Computed values

* AlTaO$_{4}$ [C2/m], H interstitial: r2SCAN with HSE06 band edges transition level above valence band (+1/-1) 4.38 eV, transition level below conduction band (+1/-1) 1.36 eV
* coesite (SiO$_{2}$) [C2/c], B substitutional on Si, Wyckoff site 8f, x = 0.22, y = 0.41, z = 0.46: r2SCAN with HSE06 band edges (remark: further charges may be stable) transition level above valence band (0/-1) 2.66 eV, transition level below conduction band (0/-1) 5.04 eV
* monoclinic HfO2 [P21/c], Ti on Hf's site next to interstitial O: HSE06 transition level above valence band (-2/-3) 4.08 eV, transition level below conduction band (-2/-3) 1.60 eV, transition level above valence band (-3/-4) 5.55 eV, transition level below conduction band (-3/-4) 0.14 eV
* 2H delafossite AgCoO$_{2}$, Ag vacancy: r2SCAN with HSE06 band edges transition level above valence band (0/-1) 1.32 eV, transition level below conduction band (0/-1) 1.44 eV
* Er$_{2}$MgSe$_{4}$ spinel, Br substitutional on Se: r2SCAN+rVV10 with HSE06 band edges (remark: 4f levels left out) transition level above valence band (+1/0) 2.15 eV, transition level below conduction band (+1/0) 0.03 eV
* CuAlGeS$_{4}$ [I$\bar{4}$], Ge vacancy: HSE06 (remark: further charges may be stable) transition level above valence band (+2/+1) 0.02 eV, transition level below conduction band (+2/+1) 2.95 eV, transition level above valence band (+1/0) 0.14 eV, transition level below conduction band (+1/0) 2.83 eV, transition level above valence band (0/-2) 2.24 eV, transition level below conduction band (0/-2) 0.73 eV
* Ca$_{6}$HfO$_{8}$ [Fm$\bar{3}$m], interstitial Hf: r2SCAN with HSE06 band edges (remark: further charges may be stable) transition level above valence band (0/-1) 5.44 eV, transition level below conduction band (0/-1) 0.40 eV, transition level above valence band (-1/-2) 5.72 eV, transition level below conduction band (-1/-2) 0.12 eV
* Y$_{3}$ScO$_{6}$ [Ia$\bar{3}$], Mg substitutional on Y: HSE06 transition level above valence band (+1/-1) 1.13 eV, transition level below conduction band (+1/-1) 4.24 eV
* zinc-blende SiC, carbon–silicon divacancy: r²SCAN transition level above valence band (+1/0) 0.73 eV, transition level above valence band (0/-1) 1.71 eV
* ScVO$_{2}$(SeO$_{3}$)$_{2}$ [P2$_{1}$/c], Mo substitutional on vanadium: DD-RSH-CAM transition level above valence band (+1/0) 3.09 eV, transition level below conduction band (+1/0) 2.66 eV
* YBi(PO$_{4}$)$_{2}$ [I$\bar{4}$m2], interstitial Bi: DD-RSH-CAM (remark: further charges may be stable) transition level above valence band (+3/+2) 3.83 eV, transition level below conduction band (+3/+2) 3.83 eV, transition level above valence band (+2/+1) 4.08 eV, transition level below conduction band (+2/+1) 3.57 eV, transition level above valence band (+1/-1) 4.83 eV, transition level below conduction band (+1/-1) 2.83 eV
* Bi$_{3}$InSn$_{2}$Se$_{8}$ [C2/m], N substitutional on Se, 4i site at (0.34, 0, 0.32): DD-RSH-CAM transition level above valence band (0/-1) 0.00 eV, transition level below conduction band (0/-1) 0.60 eV
* β-Ga2O3 [C2/m], Ca on Ga's site next to Zr on Ga's site: HSE06 transition level above valence band (+1/0) 0.49 eV, transition level below conduction band (+1/0) 3.70 eV
* RhSF [P3m1], F vacancy: DD-RSH-CAM transition level above valence band (0/-1) 1.70 eV, transition level below conduction band (0/-1) 0.68 eV
* antifluorite Na2Se [Fm-3m], interstitial Li: r2SCAN+rVV10 with HSE06 band edges transition level above valence band (+1/0) 2.96 eV, transition level below conduction band (+1/0) 0.09 eV
* SrMoN3 [P1], Si on N's site, site 1a at 0.65 0.38 0.68: HSE06 transition level above valence band (+3/+2) 0.70 eV, transition level below conduction band (+3/+2) 0.72 eV
* ErMoO4Cl [C2/m], F on O's site, site 8j at 0.2 0.31 0.15: r2SCAN with HSE06 band edges (remark: 4f levels left out) transition level above valence band (+1/0) 2.64 eV, transition level below conduction band (+1/0) 1.12 eV
* Ca$_{3}$Al$_{2}$As$_{4}$ [C2/c], vanadium substitutional on Al: r2SCAN with HSE06 band edges transition level above valence band (+1/0) 0.18 eV, transition level below conduction band (+1/0) 1.55 eV, transition level above valence band (0/-1) 1.05 eV, transition level below conduction band (0/-1) 0.68 eV, transition level above valence band (-1/-2) 1.57 eV, transition level below conduction band (-1/-2) 0.16 eV
* GeS2 [I-42d], Co on Ge's site: r2SCAN with HSE06 band edges transition level above valence band (-2/-3) 3.39 eV, transition level below conduction band (-2/-3) 0.31 eV
* YWN3 [P21/m], W on N's site, site 2e at 0.07 0.25 0.65: r2SCAN with HSE06 band edges (remark: further charges may be stable) transition level above valence band (+2/+1) 1.79 eV, transition level below conduction band (+2/+1) 0.60 eV, transition level above valence band (+1/0) 2.36 eV, transition level below conduction band (+1/0) 0.02 eV
* MgSiP2 [Pna21], P vacancy, site 4a at 0.1 0.15 0.4: HSE06 (remark: further charges may be stable) transition level above valence band (+3/+2) 0.45 eV, transition level below conduction band (+3/+2) 2.10 eV, transition level above valence band (+2/+1) 0.53 eV, transition level below conduction band (+2/+1) 2.02 eV, transition level above valence band (+1/0) 1.14 eV, transition level below conduction band (+1/0) 1.40 eV
* ordered GaSb$_{0.125}$As$_{0.875}$ [F$\bar{4}$3m], Sb-on-Ga antisite, atomic position 16e: 0.62, 0.62, 0.62: HSE06 (remark: further charges may be stable) transition level above valence band (+2/+1) 0.51 eV, transition level below conduction band (+2/+1) 0.40 eV, transition level above valence band (+1/0) 0.87 eV, transition level below conduction band (+1/0) 0.04 eV
* BiCuO2 [P21/m], Mg on Cu's site: HSE06 transition level above valence band (+1/0) 1.82 eV, transition level below conduction band (+1/0) 0.01 eV
* thortveitite (Sc$_{2}$Si$_{2}$O$_{7}$), N substitutional on O, 4i site at (0.39, 0, 0.72): r2SCAN with HSE06 band edges (remark: further charges may be stable) transition level above valence band (+3/+2) 1.24 eV, transition level below conduction band (+3/+2) 5.15 eV, transition level above valence band (+2/+1) 1.35 eV, transition level below conduction band (+2/+1) 5.04 eV, transition level above valence band (+1/0) 1.54 eV, transition level below conduction band (+1/0) 4.85 eV